DFT results

DFT (PBE) predicts that Co1 Mn1 Rh1 Si1 (space group #216) has a largest local moment of 3.27 Bohr magnetons, a magnetisation μ$_{0M}$ of 1.18 T, an unsigned degree of spin polarisation at E$_{F}$ of 100 % and a min(E$_{non}$-FM) − E$_{FM}$ of 150 meV per magnetic atom.